{"compound": "LiPtGe₂", "space_group": "Pnnm, #58", "method": "SevenNet-l3i5 (machine-learned potential)", "remark": "without LO-TO splitting", "highest Γ-point phonon frequency [cm-1]": 484}
{"compound": "Li₂SbNbO₆", "space_group": "R-3, #148", "method": "PET-OMat-S (machine-learned potential)", "remark": "without LO-TO splitting", "highest Γ-point phonon frequency [cm-1]": 806}
{"compound": "ZrSSe", "system": "two-dimensional structure", "method": "LDA", "remark": "without LO-TO splitting", "highest Γ-point phonon frequency [cm-1]": 338}
{"compound": "LuLaO₃", "space_group": "P3m1, #156", "method": "PBE", "remark": "without LO-TO splitting", "highest Γ-point phonon frequency [cm-1]": 512}
{"compound": "ordered HfSi₀.₅Ge₀.₅", "space_group": "Pmmm, #47", "method": "PET-OMAD-S (machine-learned potential)", "remark": "without LO-TO splitting", "highest Γ-point phonon frequency [cm-1]": 320}
{"compound": "L10 ZnPt", "system": "biaxially strained by -2% in the (001) plane", "method": "LDA", "remark": "without LO-TO splitting", "highest Γ-point phonon frequency [cm-1]": 218}
{"compound": "ordered Hf₀.₃₇₅Ti₀.₆₂₅N", "space_group": "P2/m, #10", "method": "PET-OMat-S (machine-learned potential)", "remark": "without LO-TO splitting", "highest Γ-point phonon frequency [cm-1]": 590}
{"compound": "ordered Cd₀.₅Hg₀.₅S₀.₅Se₀.₅", "space_group": "P3m1, #156", "system": "+1.6% axial strain in the [0001] direction", "method": "r²SCAN", "remark": "without LO-TO splitting", "highest Γ-point phonon frequency [cm-1]": 251}